First-principles data

| Compound | Space group | Case | Functional | Bond length r(Al–H) at the defect centre (64-site cell, one-point Brillouin-zone sampling) [Å] |
|---|---|---|---|---|
| zinc-blende ZnS | F-43m | Al on Zn's site next to interstitial H, charge 0, C3v symmetry | PBEsol at r2SCAN's lattice | 1.663 |